Simulation summary

| Crystal | Space group | System | Method | Remark | Specific surface energy [J/m2] |
|---|---|---|---|---|---|
| BaNiF6 | R-3m, no. 166 | (11-20) surface plane, 11.0 Å film | DFT (PBEsol) | - | 0.2 |
| La3CuO6 | P2/m, no. 10 | (110) surface plane, 12.6 Å film | hybrid DFT (HSE06) | - | 0.7 |
| SrPdIn | Pnma, no. 62 | (001) surface plane, 4.2 Å film | vdW-DF3-opt2 | doubtful: it includes the strain energy of another functional's geometry | 0.8 |
| FrK2NbO4 | I-42m, no. 121 | (100) surface plane, 13.0 Å film | DFT (PBEsol) | - | 0.3 |
| Li2MnTeO6 | C2, no. 5 | (100) surface plane, 4.7 Å film | SevenNet-0+D3(BJ) (machine-learned potential) | - | 1.0 |
| vacancy-ordered double perovskite Rb2PdBr6 | Fm-3m, no. 225 | (110) surface plane, 3.6 Å film | DFT (r2SCAN) | - | 0.1 |
| Pd2In3 | P4/mbm, no. 127 | (100) surface plane, 3.6 Å film | DFT (r2SCAN) | - | 1.0 |
| CoAl3 | P6_3/mmc, no. 194 | (0001) surface plane, 7.5 Å film | PET-OMat-S (machine-learned potential) | - | 1.3 |
| Ba2TeH2 | I4/mmm, no. 139 | (100) surface plane, 13.0 Å film | DFT (PBEsol) | - | 0.8 |
| LaYRuCu | F-43m, no. 216 | (110) surface plane, 7.3 Å film | vdW-DF3-opt1 | doubtful: it includes the strain energy of another functional's geometry | 1.2 |
| Pd3In2Sb | Cmcm, no. 63 | (100) surface plane, 12.2 Å film | r2SCAN+SOC | doubtful: it includes the strain energy of another functional's geometry | 1.1 |
| FrNbF6 | R-3, no. 148 | (11-20) surface plane, 8.1 Å film | DFT (r2SCAN) | - | 0.1 |
| PdNi2Sn4 | C2/m, no. 12 | (110) surface plane, 11.6 Å film | DFT (r2SCAN) | - | 1.1 |
| ZrTi2V2N5 | I4/mmm, no. 139 | (001) surface plane, 10.6 Å film | DFT (r2SCAN) | - | 1.3 |
| RbLi2AcBi2 | P-3m1, no. 164 | (11-20) surface plane, 7.3 Å film | hybrid DFT (HSE06) | - | 0.5 |
| Mg5Y | R32, no. 155 | (10-10) surface plane, 4.8 Å film | vdW-DF-C09 | doubtful: it includes the strain energy of another functional's geometry | 1.0 |